First-principles data

crystal & system & method & C-H distance in the transition state (breaking bond) [Å] & magnitude of the transition state's imaginary frequency (rigid slab) [cm-1] & net Bader charge on the adsorbate in the transition state [e] & zero-point correction to the forward barrier [eV] \\
\hline
decomposition of surface-bound CH$_2$CH$_2$OH to surface-bound CHCH$_2$OH and hydrogen adatom on Ru(0001) & - & rev-vdW-DF2 & 1.63 & 808 & -0.34 & -0.13 \\
the reaction C2H4* → CH2CH* + H* on Mo(321) & - & rev-vdW-DF2 & 1.57 & 1077 & -1.15 & -0.16 \\
reaction Rh(cod)(Cp)* → Rh(cyclo[CH2CH2CHCHCH2CHCHCH])(Cp)* + H* on Rh(111) precovered with 5.7 NH per nm² & 1.57 nm² cell, cod: 1,5-cyclooctadiene & rev-vdW-DF2 & 1.55 & 883 & -0.05 & -0.22 \\